Calculated properties

When Ca4TiO5 (Cmcm) is calculated with r²SCAN+U, the density is 3.68 g/cm³ and the energy above competing phases is 143 meV/atom. We ran r²SCAN+rVV10 on the silver sulfide Ag5S3 (#215) and found that its density is 6.88 g/cm³, its energy above competing phases is 214 meV/atom, its cohesive energy is 3.03 eV/atom and its states at Fermi level is 0.57 per eV per atom. When Sc6Co8Ir8Si7 (Fm-3m) (compare: mixture) is calculated with LDA, the volume in LDA is 13.24 Å³ per atom, the formation energy in LDA is -0.824 eV per atom and the largest moment on an atom in LDA is 0.38 μB. When CdSiN2 (#33) is calculated with HSE06, the calculated band gap is 2.85 eV. We ran r²SCAN on the barium silver zinc oxide BaAgZnO3 (#63) and found that its volume is 14.9 Å³/atom. We ran r²SCAN+rVV10 on Co2RhSb3 (Pmn21) and found that its volume is 19.0 Å³/atom. When Ag11Mg11Fe3AlO3F39 (#146) is calculated with r²SCAN, the volume is 12.1 Å³/atom. When LiMnOs3 (C2/m) is calculated with r²SCAN, the formation energy is 0.02 eV/atom. We ran r²SCAN on the chromium palladium germanide CrPdGe (#189) and found that its largest atomic moment is 3.51 μB, its magnetisation is 0.00 T, its size of the spin polarisation at Fermi level is 0.00 % and its lead of parallel spins over the best other order is -57 meV per magnetic atom. We ran GW (G0W0@r²SCAN) on Ba4Sb2O9 (C2/c) (start: r²SCAN) and found that its calculated band gap is 3.32 eV. We ran r²SCAN on the copper carbide Cu2C (#164) (remark: the magnetic order is undecided) and found that its largest atomic moment is 0.12 μB, its magnetisation is 0.01 T and its size of the spin polarisation at Fermi level is 5 %. When HfCO4 (P1) is calculated with r²SCAN+rVV10, the volume is 12.5 Å³/atom. When the thulium copper zinc arsenide TmCuZnAs2 (#156) is calculated with HSE06 (remark: 4f levels left out), the calculated band gap is 0.52 eV. We ran r²SCAN on the barium manganese nitride BaMn2N2 (#71) and found that its largest atomic moment is 3.20 μB, its magnetisation is 0.00 T, its size of the spin polarisation at Fermi level is 0.00 % and its lead of parallel spins over the best other order is -284 meV per magnetic atom. When the scandium titanium manganese phosphide Sc3TiMnP5 (#186) is calculated with r²SCAN+rVV10 (remark: the magnetic order is undecided), the largest atomic moment is 3.63 μB, the magnetisation is 0.28 T, the size of the spin polarisation at Fermi level is 57 % and the lead of parallel spins over the best other order is -0.2 meV per magnetic atom. We ran r²SCAN+rVV10 on B4O5S (#5) and found that its volume is 11.9 Å³/atom.